Computed values

Crystal; Symmetry; System; Method; Result
potassium tetrafluoropalladate(II) (K2PdF4); P4/mmm, No. 123; oxygen-for-fluorine substitution, 1-in-16 replacement; r2SCAN+D3(BJ); "net spin magnetic moment per cell 1 μB; highest spin moment of any atom 0.560 μB"
NaIn2BiI6; R3, No. 146; neutral iodine vacancy (site 1 of 2), 30-atom supercell; SCAN+rVV10; "net spin magnetic moment per cell 1 μB; highest spin moment of any atom 0.384 μB"
Li2HfF6; P-31m; neutral H interstitial, 27-atom cell; WC; net spin magnetic moment per cell 1.002 μB
nickel oxide (NiO); R-3m, No. 166; rhenium-for-nickel substitution, 1-in-14 replacement; PBEsol; net spin magnetic moment per cell 1.025 μB